Simulation summary

Mn6Ga6AlSi5 (space group P4mm, tetragonal) | DFT-r2SCAN | density ρ 6.82 g/cm³ | ΔE vs. competing phases 134 meV atom⁻¹ | E_coh per atom 3.63 eV per atom | density of states at the Fermi energy 0.09 per eV per atom
Ti3Tc2Os2Sb2 (space group R-3m, rhombohedral) | DFT-r2SCAN | heat of formation -0.39 eV per atom